{"compound": "PbZr3O7", "space_group": "P21/m", "system": "(001) surface, ending in O over O and Zr, from the bulk band edges", "method": "hybrid DFT (HSE06)", "CBM depth below vacuum [eV]": 1.77}
{"compound": "Cu2BiLaO2Se2", "space_group": "P4mm", "system": "F_Se defect, 1b position, fractional coordinates 0.5, 0.5, 0.82, optimal growth conditions for forming the defect", "method": "r2SCAN with HSE06 band edges", "formation energy at the VBM for charge state +1 [eV]": 0.96, "formation energy at the VBM for charge state 0 [eV]": 1.97, "formation energy at the VBM for charge state -1 [eV]": 3.28}